Simulation summary

## Ca3SnN [Pm-3m]
r²SCAN+rVV10 results
magnetic moment: 0.09 μ_B/atom